First-principles data

When AuTe2I (space group Pmma) (+3% biaxial strain in the (010) plane, other dimensions held) is calculated with DFT (PBEsol), the ΔE vs. the undeformed cell is 11.65 meV per atom and the direction-averaged in-plane stress σip (positive for tension) is 1.955 GPa.